Sb₂O₃ (antimony trioxide) (P-42₁c) by PBE+D3(BJ) (remark: doubtful: it includes the strain energy of another functional's geometry) => heat of formation -1.3 eV per atom; vs expt.: Sb4O6 (phase not stated): formation enthalpy = -1441 kJ/mol (298.15 K)